Computed values

Q: What does transition-state theory on optB88-vdW//r²SCAN+rVV10 give for the reaction [C2F3O2]* + Ru(EtCp)2 → EtCp* + [C2F3O2]Ru(EtCp) (Ru(EtCp)2 = bis(ethylcyclopentadienyl)ruthenium) at a full inhibitor layer of CF3COOH (bound by CF3COOH + OH* → C2O2F3* + H2O; 3.4 per nm²), less one molecule per cell, on amorphous SiO2 with 4.1 OH per nm² (1.45 nm² cell, gas at 10 Pa) (remark: not checked against measurements; a higher saddle may lie on the way; from a constrained structure, not a true saddle; one patch of a glass that a learned potential made; the by-product is still bonded; the separated products may be too high; the slab has a lower form; with estimated vibrations)?
A: The log10 of the net rate per site in s⁻¹, ignoring competing reactions (150 °C) is -26.1, the log10 of the net rate per site in s⁻¹, ignoring competing reactions (250 °C) is -20.5 and the log10 of the net rate per site in s⁻¹, ignoring competing reactions (350 °C) is -16.7.